{"formula": "Hg2Zn4STe5", "sg": "Cm", "case": "neutral Zn vacancy (site 4 of 4), 36-atom cell, from the pure elements", "xc": "DFT-PBEsol", "formation energy [eV]": 2.33}
{"formula": "Ta2Sn3SSe9", "sg": "No. 1", "case": "neutral Se vacancy defect (VSe) (site 9 of 9), supercell size: 30 atoms, reference: pure elements", "xc": "DFT (LDA)", "remark": "doubtful: it includes the strain energy of another functional's geometry", "formation energy [eV]": 1.29}
{"formula": "NbCuAl", "sg": "I4mm", "case": "neutral H interstitial, 27-atom cell, from the pure elements", "xc": "DFT (LDA)", "remark": "doubtful: it includes the strain energy of another functional's geometry", "formation energy [eV]": -0.34}
{"formula": "InGaNAs", "sg": "No. 25", "case": "neutral native Ga interstitial (Ga_i), supercell size: 32 atoms, reference: pure elements", "xc": "r2SCAN+SOC", "remark": "doubtful: it includes the strain energy of another functional's geometry", "formation energy [eV]": 1.15}
{"formula": "BaCuN", "sg": "No. 2", "case": "neutral O interstitial (O_i), supercell size: 36 atoms, reference: pure elements", "xc": "MACE-MPA-0 (machine-learned potential)", "formation energy [eV]": -2.77}
{"formula": "Ta4Cr9", "sg": "R-3m", "case": "neutral C interstitial, 52-atom cell, Cr-rich", "xc": "PET-OMat-S (machine-learned potential)", "formation energy [eV]": 0.31}
{"formula": "Sr3Cu4As4", "sg": "No. 164", "case": "neutral Cu vacancy defect (VCu) (3-fold site), supercell size: 33 atoms, reference: pure elements", "xc": "DFT (r2SCAN)", "formation energy [eV]": 0.59}
{"formula": "Al4AsSb3", "sg": "No. 121", "case": "neutral antisite As on the Al sublattice (AsAl) (site 2 of 2), supercell size: 32 atoms, reference: pure elements", "xc": "optB86b-vdW", "remark": "doubtful: it includes the strain energy of another functional's geometry", "formation energy [eV]": 1.62}
{"formula": "HfSbSe4", "sg": "No. 12", "case": "neutral Hf vacancy defect (VHf), supercell size: 36 atoms, reference: pure elements", "xc": "r2SCAN+D3(BJ)", "formation energy [eV]": 7.62}
{"formula": "LaYPd4Al2", "sg": "No. 187", "case": "neutral Pd vacancy defect (VPd) (10-fold site), supercell size: 32 atoms, reference: pure elements", "xc": "PET-OMat-S (machine-learned potential)", "formation energy [eV]": 1.90}
{"formula": "Ti2NbCN2", "sg": "I4/mmm", "case": "neutral Ti vacancy, 30-atom cell, from the pure elements", "xc": "DFT (r2SCAN)", "formation energy [eV]": 3.29}
{"formula": "Mg4YPt5", "sg": "No. 123", "case": "neutral Pt vacancy defect (VPt) (site 1 of 3), supercell size: 40 atoms, reference: pure elements", "xc": "DFT-PBEsol", "formation energy [eV]": 1.84}